r2SCAN meta-GGA run on Ag1 K1 S4 Y2 (space group R-3m) finished: energy of formation = -1.9 eV per atom
r2SCAN meta-GGA run on Bi1 Ga1 Pt5 (space group P4/mmm) finished: energy of formation = -0.2 eV per atom
HSE06+D3 run on Bi1 H4 I4 N1 (space group C2) finished: energy of formation = -0.5 eV per atom
r2SCAN meta-GGA run on TbWC2 (space group Pnma) finished: energy of formation = -0.4 eV per atom
r²SCAN+rVV10 run on La3 Th1 (space group P6₃/mmc) finished: energy of formation = 0.1 eV per atom
r2SCAN meta-GGA run on Ba1 Ca1 P2 Zn1 (space group Cmc2₁) finished: energy of formation = -1.2 eV per atom
DFT (PBEsol) run on N1 Pd1 Sr1 (space group P4₂/mmc) finished: energy of formation = -0.6 eV per atom
r2SCAN meta-GGA run on La1 Mo1 N3 (space group R3c) finished: energy of formation = -1.1 eV per atom
r²SCAN+rVV10 run on Be1 Br1 N3 (space group P2₁/c) finished: energy of formation = -0.3 eV per atom
r²SCAN+rVV10 run on As2 Au2 K3 Na1 (space group C2/m) finished: energy of formation = -0.6 eV per atom
r2SCAN meta-GGA run on Rb2(N3)Br (space group I4/mmm) finished: energy of formation = -0.8 eV per atom
r²SCAN+rVV10 run on Ge1 Pb2 S4 (space group P2₁/c) finished: energy of formation = -0.6 eV per atom
vdW-DF-cx run on As1 Ba2 Br1 (space group R-3m) finished: energy of formation = -1.7 eV per atom
r2SCAN meta-GGA run on B4 Ca2 Rh5 (space group Fmmm) finished: energy of formation = -0.7 eV per atom
r2SCAN meta-GGA run on Al1 Cl6 Cs2 Li1 (space group Fm-3m) finished: energy of formation = -2.1 eV per atom
r2SCAN meta-GGA run on As2 Li1 Pd2 Y1 (space group P-3m1) finished: energy of formation = -1.0 eV per atom